Relaxed structures from a DFT study of cyclo[CCCH2CCHCHCHCH] adsorbed on Al/Cu-terminated θ-CuAl2(101)

They can include metastable forms and reference structures, such as a clean host or a free molecule. Learned potentials proposed many of the starting structures, and made any amorphous part.

A slab (Al48C8Cu24H6), relaxed in rev-vdW-DF2 with the first 30 atoms held:
86
Lattice="12.0884 0 0 -3.0221 11.6434 0 0 0 25" pbc="T T F"
Al 3.979 2.763 6
Al 10.023 2.763 6
Al 0.957 6.644 6
Al 7.001 6.644 6
Al -2.065 10.525 6
Al 3.979 10.525 6
Cu 0 1.254 6.348
Cu 6.044 1.254 6.348
Cu 3.022 5.135 6.348
Cu 9.066 5.135 6.348
Cu 0 9.016 6.348
Cu 6.044 9.016 6.348
Al 0.957 3.626 6.696
Al 7.001 3.626 6.696
Al 3.979 7.507 6.696
Al 10.023 7.507 6.696
Al 0.957 11.388 6.696
Al 7.001 11.388 6.696
Al 2.065 1.235 7.896
Al 8.11 1.235 7.896
Al -0.957 5.116 7.896
Al 5.088 5.116 7.896
Al 2.065 8.997 7.896
Al 8.11 8.997 7.896
Cu 3.022 3.607 8.244
Cu 9.066 3.607 8.244
Cu 0 7.488 8.244
Cu 6.044 7.488 8.244
Cu 3.022 11.369 8.244
Cu 9.066 11.369 8.244
Al 5.094 2.108 8.581
Al 11.098 2.079 8.592
Al 2.034 5.949 8.605
Al 8.08 5.955 8.595
Al -0.985 9.841 8.577
Al 5.072 9.825 8.579
Al 3.961 7.452 9.709
Al 10.043 7.452 9.733
Al 0.949 11.327 9.733
Al 7.024 11.299 9.71
Al 0.951 3.558 9.756
Al 7.03 3.598 9.814
Cu 2.972 2.037 10.113
Cu -0.026 5.914 10.147
Cu 2.992 9.799 10.118
Cu 9.048 9.788 10.131
Cu 9.062 2.038 10.163
Cu 6.025 5.919 10.183
Al 7.052 0.399 10.478
Al 0.94 0.49 10.501
Al 3.964 4.404 10.536
Al 7.028 8.206 10.523
Al 0.94 8.269 10.489
Al 9.939 4.413 10.571
Al 5.014 1.904 11.492
Al -1.008 9.773 11.647
Al 11.089 1.995 11.652
Al 2.048 5.929 11.683
Al 5.02 9.706 11.673
Al 8.046 5.942 11.809
Cu 9.154 0.305 11.958
Cu 3.008 0.427 12.014
Cu 0.023 4.31 12.025
Cu 2.967 8.231 12.01
Cu 9.14 8.204 12.02
Cu 5.957 4.186 12.069
Al 7.741 2.303 12.243
Al 1.66 2.516 12.341
Al -1.306 6.44 12.317
Al 4.94 6.889 12.271
Al 1.635 10.301 12.327
Al 7.759 10.232 12.357
C 7.088 5.391 13.495
C 5.808 5.872 13.766
C 7.125 3.139 13.916
H 5.75 1.56 14.328
H 8.835 4.41 14.359
C 7.737 4.417 14.455
C 5.975 2.613 14.555
C 5.062 5.693 14.983
H 4.522 6.588 15.319
C 5.105 3.193 15.475
H 7.462 4.594 15.507
C 4.801 4.556 15.727
H 4.471 2.485 16.018
H 4.119 4.712 16.569

A slab (Al48C8Cu24H6), relaxed in rev-vdW-DF2 with the first 30 atoms held:
86
Lattice="12.0884 0 0 -3.0221 11.6434 0 0 0 25" pbc="T T F"
Al 3.979 2.763 6
Al 10.023 2.763 6
Al 0.957 6.644 6
Al 7.001 6.644 6
Al -2.065 10.525 6
Al 3.979 10.525 6
Cu 0 1.254 6.348
Cu 6.044 1.254 6.348
Cu 3.022 5.135 6.348
Cu 9.066 5.135 6.348
Cu 0 9.016 6.348
Cu 6.044 9.016 6.348
Al 0.957 3.626 6.696
Al 7.001 3.626 6.696
Al 3.979 7.507 6.696
Al 10.023 7.507 6.696
Al 0.957 11.388 6.696
Al 7.001 11.388 6.696
Al 2.065 1.235 7.896
Al 8.11 1.235 7.896
Al -0.957 5.116 7.896
Al 5.088 5.116 7.896
Al 2.065 8.997 7.896
Al 8.11 8.997 7.896
Cu 3.022 3.607 8.244
Cu 9.066 3.607 8.244
Cu 0 7.488 8.244
Cu 6.044 7.488 8.244
Cu 3.022 11.369 8.244
Cu 9.066 11.369 8.244
Al 5.088 9.88 8.524
Al 5.062 2.068 8.582
Al 11.123 2.093 8.589
Al 2.068 5.983 8.587
Al 8.085 5.969 8.579
Al -0.971 9.831 8.597
Al 6.995 3.598 9.703
Al 0.986 3.56 9.767
Al 10.053 7.429 9.761
Al 4.002 7.484 9.771
Al 0.943 11.317 9.756
Al 7.026 11.359 9.853
Cu 3.014 2.033 10.145
Cu 9.067 2.049 10.126
Cu -0.018 5.915 10.12
Cu 6.012 5.939 10.194
Cu 9.087 9.813 10.19
Cu 3.017 9.865 10.184
Al 6.978 0.649 10.408
Al 7.136 8.171 10.422
Al 1.018 0.487 10.523
Al 4.008 4.329 10.469
Al 10.05 4.371 10.496
Al 0.986 8.297 10.546
Al 5.153 9.822 11.337
Al 1.985 5.859 11.554
Al 11.096 1.972 11.684
Al 5.038 2.051 11.708
Al 8.078 5.845 11.703
Al -0.894 9.791 11.686
Cu 0.03 4.281 12.028
Cu 6.066 4.286 12.007
Cu 9.169 8.159 12.023
Cu 3.059 8.27 12.019
Cu 3.126 0.419 12.059
Cu 8.966 0.588 12.106
Al 7.941 2.835 12.282
Al 4.593 6.219 12.324
Al 1.684 2.493 12.362
Al -1.302 6.374 12.357
Al 7.662 10.154 12.392
Al 2.332 10.946 12.404
C 5.873 9.749 13.324
C 5.085 10.905 13.347
C 4.364 7.68 13.674
H 6.494 7.805 13.957
C 3.779 11.137 13.989
C 5.608 8.453 14.086
H 6.677 0.571 14.181
H 2.341 7.218 14.214
C 3.134 7.977 14.268
C 3.208 10.363 15.118
H 5.534 8.69 15.164
C 2.876 9.049 15.215
H 2.868 10.993 15.948
H 2.277 8.76 16.086

A slab (Al48C8Cu24H6), relaxed in rev-vdW-DF2 with the first 30 atoms held:
86
Lattice="12.0884 0 0 -3.0221 11.6434 0 0 0 25" pbc="T T F"
Al 3.979 2.763 6
Al 10.023 2.763 6
Al 0.957 6.644 6
Al 7.001 6.644 6
Al -2.065 10.525 6
Al 3.979 10.525 6
Cu 0 1.254 6.348
Cu 6.044 1.254 6.348
Cu 3.022 5.135 6.348
Cu 9.066 5.135 6.348
Cu 0 9.016 6.348
Cu 6.044 9.016 6.348
Al 0.957 3.626 6.696
Al 7.001 3.626 6.696
Al 3.979 7.507 6.696
Al 10.023 7.507 6.696
Al 0.957 11.388 6.696
Al 7.001 11.388 6.696
Al 2.065 1.235 7.896
Al 8.11 1.235 7.896
Al -0.957 5.116 7.896
Al 5.088 5.116 7.896
Al 2.065 8.997 7.896
Al 8.11 8.997 7.896
Cu 3.022 3.607 8.244
Cu 9.066 3.607 8.244
Cu 0 7.488 8.244
Cu 6.044 7.488 8.244
Cu 3.022 11.369 8.244
Cu 9.066 11.369 8.244
Al 5.067 2.075 8.576
Al 11.1 2.076 8.578
Al 2.078 5.977 8.61
Al 8.087 5.96 8.584
Al -0.978 9.839 8.606
Al 5.045 9.827 8.602
Al 7.027 3.525 9.72
Al 0.949 3.57 9.741
Al 7.01 11.328 9.728
Al 0.951 11.364 9.711
Al 10.024 7.437 9.752
Al 4.002 7.486 9.825
Cu 9.045 2.012 10.134
Cu 2.987 2.052 10.118
Cu -0.038 5.913 10.127
Cu 6.05 5.898 10.122
Cu 9.03 9.793 10.133
Cu 2.984 9.798 10.211
Al 0.911 0.531 10.477
Al 4.008 4.318 10.503
Al 10.002 4.36 10.498
Al 0.922 8.267 10.512
Al 6.942 8.277 10.527
Al 7.017 0.408 10.568
Al 2.003 5.797 11.588
Al -1.029 9.815 11.628
Al 5.013 1.924 11.658
Al 11.061 2.004 11.669
Al 8.047 5.855 11.661
Al 5.05 9.74 11.803
Cu 9.114 0.407 12.024
Cu 2.922 0.489 11.992
Cu 6.102 4.195 11.962
Cu -0.026 4.306 12.024
Cu 9.074 8.179 12.015
Cu 2.85 8.106 12.106
Al 4.851 6.311 12.222
Al 7.725 2.455 12.335
Al 1.638 2.57 12.337
Al -1.399 6.369 12.33
Al 7.765 10.314 12.318
Al 1.661 10.556 12.291
C 4.355 8.881 13.491
C 4.419 7.508 13.75
C 2.243 9.578 13.91
H 0.346 8.651 14.126
C 1.4 8.579 14.435
H 3.963 10.82 14.424
C 3.631 9.772 14.485
C 4.046 6.846 14.977
H 4.766 6.095 15.326
C 1.65 7.554 15.355
H 3.711 9.419 15.526
C 2.858 6.894 15.682
H 0.757 7.13 15.826
H 2.787 6.198 16.524

A slab (Al48C8Cu24H6), relaxed in rev-vdW-DF2 with the first 30 atoms held:
86
Lattice="12.0884 0 0 -3.0221 11.6434 0 0 0 25" pbc="T T F"
Al 3.979 2.763 6
Al 10.023 2.763 6
Al 0.957 6.644 6
Al 7.001 6.644 6
Al -2.065 10.525 6
Al 3.979 10.525 6
Cu 0 1.254 6.348
Cu 6.044 1.254 6.348
Cu 3.022 5.135 6.348
Cu 9.066 5.135 6.348
Cu 0 9.016 6.348
Cu 6.044 9.016 6.348
Al 0.957 3.626 6.696
Al 7.001 3.626 6.696
Al 3.979 7.507 6.696
Al 10.023 7.507 6.696
Al 0.957 11.388 6.696
Al 7.001 11.388 6.696
Al 2.065 1.235 7.896
Al 8.11 1.235 7.896
Al -0.957 5.116 7.896
Al 5.088 5.116 7.896
Al 2.065 8.997 7.896
Al 8.11 8.997 7.896
Cu 3.022 3.607 8.244
Cu 9.066 3.607 8.244
Cu 0 7.488 8.244
Cu 6.044 7.488 8.244
Cu 3.022 11.369 8.244
Cu 9.066 11.369 8.244
Al -0.988 9.854 8.537
Al 5.059 2.075 8.596
Al 11.125 2.099 8.59
Al 2.064 5.964 8.57
Al 8.121 5.965 8.608
Al 5.1 9.849 8.616
Al 0.98 3.587 9.737
Al 4.027 7.416 9.739
Al 7.011 11.379 9.745
Al 7.017 3.572 9.751
Al 10.038 7.463 9.815
Al 0.959 11.333 9.831
Cu 9.057 2.071 10.123
Cu 0.007 5.916 10.128
Cu 6.053 5.917 10.136
Cu 3 2.018 10.179
Cu 3.039 9.805 10.166
Cu 9.025 9.847 10.165
Al 1.088 8.196 10.399
Al 7.017 0.529 10.49
Al 0.881 0.597 10.469
Al 4.021 4.339 10.501
Al 10.038 4.423 10.525
Al 7.039 8.256 10.524
Al -0.922 9.762 11.369
Al 8.13 5.892 11.624
Al 5.039 1.967 11.689
Al 11.04 2.058 11.732
Al 2.07 5.843 11.677
Al 5.053 9.8 11.688
Cu 9.052 0.494 12.012
Cu 6.09 4.301 12.028
Cu 0.004 4.393 12.035
Cu 3.163 8.133 11.983
Cu 2.953 0.469 12.139
Cu 9.176 8.184 12.056
Al 1.659 2.631 12.305
Al 7.732 2.556 12.346
Al 7.639 10.386 12.313
Al 4.743 6.356 12.352
Al -0.715 6.934 12.4
Al 1.711 10.172 12.354
C -0.77 10.607 13.316
C 0.093 9.514 13.4
C 8.895 9.707 13.689
H 0.532 0.075 13.961
C -0.049 8.188 14.037
C -2.094 10.696 14.074
H 0.954 7.768 14.218
H 7.849 7.935 14.26
C 8.816 8.454 14.299
C -0.963 7.831 15.146
H -1.869 10.554 15.148
C 9.77 7.886 15.238
H -0.463 7.302 15.966
H 9.32 7.373 16.094

A slab (Al48C8Cu24H6), relaxed in rev-vdW-DF2 with the first 30 atoms held:
86
Lattice="12.0884 0 0 -3.0221 11.6434 0 0 0 25" pbc="T T F"
Al 3.979 2.763 6
Al 10.023 2.763 6
Al 0.957 6.644 6
Al 7.001 6.644 6
Al -2.065 10.525 6
Al 3.979 10.525 6
Cu 0 1.254 6.348
Cu 6.044 1.254 6.348
Cu 3.022 5.135 6.348
Cu 9.066 5.135 6.348
Cu 0 9.016 6.348
Cu 6.044 9.016 6.348
Al 0.957 3.626 6.696
Al 7.001 3.626 6.696
Al 3.979 7.507 6.696
Al 10.023 7.507 6.696
Al 0.957 11.388 6.696
Al 7.001 11.388 6.696
Al 2.065 1.235 7.896
Al 8.11 1.235 7.896
Al -0.957 5.116 7.896
Al 5.088 5.116 7.896
Al 2.065 8.997 7.896
Al 8.11 8.997 7.896
Cu 3.022 3.607 8.244
Cu 9.066 3.607 8.244
Cu 0 7.488 8.244
Cu 6.044 7.488 8.244
Cu 3.022 11.369 8.244
Cu 9.066 11.369 8.244
Al 5.068 2.086 8.571
Al 11.111 2.082 8.574
Al 2.065 5.956 8.591
Al 8.112 5.974 8.597
Al -0.998 9.836 8.568
Al 5.091 9.854 8.603
Al 0.995 3.513 9.704
Al 6.989 3.573 9.738
Al 0.966 11.322 9.734
Al 7.014 11.384 9.739
Al 4.009 7.431 9.759
Al 10.053 7.445 9.81
Cu 3.028 2.026 10.129
Cu 9.036 2.061 10.126
Cu 0.018 5.869 10.106
Cu 2.999 9.79 10.123
Cu 6.086 5.936 10.201
Cu 9.014 9.824 10.188
Al 0.967 0.493 10.498
Al 6.985 0.514 10.477
Al 3.972 4.371 10.498
Al 0.986 8.213 10.501
Al 7.026 8.239 10.464
Al 9.89 4.389 10.562
Al -0.902 9.829 11.5
Al 4.954 9.754 11.645
Al 11.057 1.917 11.664
Al 5.035 1.988 11.661
Al 1.991 5.839 11.694
Cu 0.086 4.149 11.923
Cu 3.084 0.419 12.026
Cu 9.001 0.464 12
Cu 5.994 4.274 12.043
Al 7.957 5.841 11.977
Cu 3.025 8.156 12.025
Cu 9.249 8.311 12.049
Al -1.171 6.187 12.221
Al 7.71 2.57 12.327
Al 4.646 6.363 12.341
Al 7.465 10.248 12.303
Al 1.71 10.279 12.334
Al 1.69 2.431 12.354
C 8.559 6.998 13.522
C 9.952 6.904 13.782
C 8.209 9.335 13.89
H 6.679 7.832 14.251
H -2.825 11.137 14.317
C 7.766 7.959 14.39
C 9.173 10.071 14.583
C -1.426 7.293 14.96
H -0.609 6.603 15.215
H 8.002 7.823 15.461
C -2.066 9.659 15.622
C -1.493 8.394 15.817
H -1.672 10.453 16.265
H -0.819 8.329 16.677
